When an In atom (bonded to 5 O; 3.97 Å from the defect) at interstitial H (charge -1; as H on metal; nearest metals In at 1.9 Å, In at 2.2 Å, Ga at 2.9 Å, Zn at 2.9 Å and In at 3.1 Å) in a-InGaZnO (In:Ga:Zn = 10:1:1) is calculated with DFT-r2SCAN (remark: not checked against measurements; a learned potential made the glass; usually not the lowest form at this charge; without the cell's charged background, about 0.2 eV higher per unit of positive charge; with the core hole its sign may differ), the initial-state chemical shift of the In 1s binding energy from its mean in the defect-free film is 0.10 eV and the initial-state In 1s core-level binding energy shift relative to the same atom in the defect-free structure is 0.04 eV.
We ran ωB97M-V//r²SCAN+rVV10 on EtOH adsorbed on α-cristobalite SiO2(101) with 4.9 NH2 per nm² (coverage 0.61 per nm², intact) (remark: not checked against measurements; the surface is metastable, as it has a lower form) and found that its ΔE_ads (negative means binding) is -0.65 eV.